Simulation summary

Within DFT-r2SCAN, Ag8Zn3In2 in P2/m is found to have an interband ε2 (3 eV) of 5.9 and an interband ε2 (5 eV) of 3.0.
TlAl3S5 in C2/m was studied in r2SCAN shifted to the HSE06 gap, where its refractive index at 589 nm (at 11° from c) equals 2.67, its refractive index at 589 nm (along b) equals 2.68 and its refractive index at 589 nm (at 20° from a) equals 2.72.
MnV4S8 in P6_3/mmc was studied in DFT-r2SCAN, where its gap slope with pressure equals -37.6 meV/GPa, its calculated gap slope with log volume equals 2.04 eV, its calculated least direct gap slope with log volume equals 2.00 eV, its log moment slope with log volume equals 1.36 and its hydrostatic bulk modulus equals 54.2 GPa.
HgBi2 in I4/mmm was studied in r2SCAN+rVV10, where its electrons per atom (filled shells, Hg 5d) equals 9.9, its band centre from the Fermi level (filled shells, Hg 5d) equals -7.23 eV, its electrons per atom (filled shells, Bi 6s) equals 1.9, its band centre from the Fermi level (filled shells, Bi 6s) equals -10.99 eV, its electrons per atom (filled shells, Bi 6p) equals 3.3 and its band centre from the Fermi level (filled shells, Bi 6p) equals -2.80 eV.
Within r2SCAN+rVV10, Rb2GdP2S7 in C2 is found to have a mean spins with what they induce (Gd) of 7 μB.
Within DFT-r2SCAN, Y2FeAu in P4/mmm is found to have a resistivity times mean free path along worst axis of 32.7 ×10⁻¹⁶ Ω m².
Within DFT-r2SCAN, Y2(CN2)3 in C2/m is found to have an electron effective mass of 0.83 m_e.
Na3Ca2UTe6 in C2/m was studied in r2SCAN+rVV10, where its formation energy equals -1.35 eV/atom.
Within r2SCAN+U, Ba2Mn(AsO4)2 in P21/c is found to have an energy above hull of 5 meV/atom and a density of 4.78 g/cm³.
Within DFT-r2SCAN, Cd2Nb2O7 in Ima2 is found to have an electron effective mass of 0.39 m_e.
NbAuBi in I4/mmm was studied in DFT-r2SCAN, where its states at the Fermi level equals 0.50 per eV per atom.
Within DFT-r2SCAN, NiAl6 in Cmcm is found to have a width of hyperbolic range of 0.00 eV and a mean interband ε2 from 800 to 2500 nm of 102.